DFT results

NaMg4Sb3 (#123), P = 2 GPa / r2SCAN (remark: doubtful: two programs disagree under PBEsol) / lowest zone-center optical phonon frequency (negative if imaginary): -31.73 cm^-1